DFT results

compound	case	method	remark	result
bare ruthenium(0001)	reaction MoO2Cl2 → MoO2Cl* + Cl* at a full inhibitor layer of butanal (bound by butanal → C4H7O* + ½ H2; 3.8 per nm²), 1.57 nm² cell, gas at 10 Pa	transition-state theory on rev-vdW-DF2//r2SCAN+rVV10	not checked against measurements; from a constrained structure, not a true saddle; no saddle was found; the product can fall back, so it assumes a further step that takes 1 s; with estimated vibrations	log₁₀ of the net reaction rate per surface site (s⁻¹) at 250 °C, side reactions ignored -3.0; log₁₀ of the net reaction rate per surface site (s⁻¹) at 400 °C, side reactions ignored -5.4; log₁₀ of the net reaction rate per surface site (s⁻¹) at 550 °C, side reactions ignored -6.8
amorphous HfO2 with 6.7 OH per nm²	reaction Hf(NMe2)4 → HfC8H24N4(H)* (in which the surface's O-H bond parts, with what it took from the surface in brackets; Hf(NMe2)4 = tetrakis(dimethylamido)hafnium) at a full inhibitor layer of 1-hexyne (bound by BuCCH + OH* → C6H9* + H2O; 5.0 per nm²), 1.19 nm² cell	HSE06-D3(BJ)//r2SCAN+rVV10	not checked against measurements; a product has no bond to the surface, and might desorb; one patch of a glass that a learned potential made; the inhibitors move aside, over an unknown barrier	ΔEr for forming the adsorbed products from the non-interacting reactants 2.16 eV
TiN(111), with a full layer of NH in the places of the next N	reaction N-H* + MoF6 → N-MoF5* + HF, 0.93 nm² cell, gas at 10 Pa	transition-state theory on optB88-vdW//r2SCAN+rVV10	r2SCAN+rVV10 missed its lab check on sticking probabilities; crowded by its periodic images; the adsorbed molecule is an ion	Arrhenius activation energy for reaction from the adsorbed state (250 °C) 1.70 eV; log10[k(250 °C)/s⁻¹] for the adsorbed precursor state reacting -5.6
dehydrated surface of amorphous SiO₂ bearing strained, exposed Si centers and 1.4 free OH groups per square nanometer	reaction O-H* + Ru(tmm)(CO)3 → O-Ru(CO)3(tmm·H)* (Ru(tmm)(CO)3 = tricarbonyl(trimethylenemethane)ruthenium) at a full inhibitor layer of (dimethylamino)trimethylsilane (bound by SiMe3(NMe2) → SiC3H9* + C2H6N*; 0.7 per nm²), 1.45 nm² cell, gas at 10 Pa	transition-state theory on HSE06-D3(BJ)//r2SCAN+rVV10	not checked against measurements; one patch of a glass that a learned potential made; the product can fall back, so it assumes a further step that takes 1 s; the slab has a lower form; with estimated vibrations	log₁₀ of the net reaction rate per surface site (s⁻¹) at 150 °C, side reactions ignored -7.1; log₁₀ of the net reaction rate per surface site (s⁻¹) at 250 °C, side reactions ignored -7.7; log₁₀ of the net reaction rate per surface site (s⁻¹) at 350 °C, side reactions ignored -8.6
bare tungsten(110)	bis(tert-butylimido)bis(dimethylamido)molybdenum adsorbed on a full inhibitor layer of butanethiol (bound by BuSH → C4H9S* + ½ H2; 6.1 per nm²), less one molecule per cell,, 1.48 nm² cell, gas at 10 Pa	transition-state theory on r2SCAN+rVV10	not checked against measurements; the reference layer relaxed to a lower form; with estimated vibrations	base-10 logarithm of the equilibrium fractional coverage of the intact adsorbate at 250 °C, without reactions -9.3